YTlSe2 (R-3m): theory against experiment

Lattice constant a
- calculated, PBEsol: 4.106 Å
- calculated, r2SCAN: 4.17 Å
- measured: 4.2 Å (α-NaFeO2 type)

Lattice constant c
- calculated, r2SCAN: 23.23 Å
- calculated, PBEsol: 22.83 Å
- measured: 23.26 Å (α-NaFeO2 type)